Calculated properties

| Compound | Space group | Method | Interband ε2 (3 eV) | Interband ε2 (5 eV) |
|---|---|---|---|---|
| NbV$_3$W$_2$ | Cmmm, #65 | DFT (r2SCAN) | 21 | 21 |